Simulation summary

| crystal | space group | system | functional | result |
|---|---|---|---|---|
| rhombohedral LaNi₂Si | R-3m, #166 | - | LDA | electronic density of states near the Fermi level (within about 0.2 eV) 0.719 states/eV per atom; ⟨vF⟩ 4.204 10⁵ m/s |
| purple plague (AuAl₂) | - | - | WC | electronic density of states near the Fermi level (within about 0.2 eV) 0.306 states/eV per atom; ⟨vF⟩ 10.90 10⁵ m/s |
| tetragonal RhNiAl₂ (110) surface | P4/mmm, #123 | 8.4 Å thin film | LDA | electronic density of states near the Fermi level (within about 0.2 eV) 0.472 states/eV per atom |
| 1T-PtSe2 | P-3m1 | - | SCAN | electronic density of states near the Fermi level (within about 0.2 eV) 0.163 states/eV per atom; ⟨vF⟩ 4.518 10⁵ m/s |
| NbN | - | (10-10) film, about 8 Å thick, with Ta for the outermost Nb | LDA | electronic density of states near the Fermi level (within about 0.2 eV) 0.479 states/eV per atom |
| tetragonal Sb₂POCl | P4/nmm, #129 | - | GGA-PBEsol | electronic density of states near the Fermi level (within about 0.2 eV) 0.184 states/eV per atom |
| B20 PtAl | P213 | (001) surface, 9.8 Å film | r²SCAN | electronic density of states near the Fermi level (within about 0.2 eV) 0.312 states/eV per atom |
| S-MgCuAl₂ (001) surface | - | 14.1 Å thin film | r²SCAN | electronic density of states near the Fermi level (within about 0.2 eV) 0.348 states/eV per atom |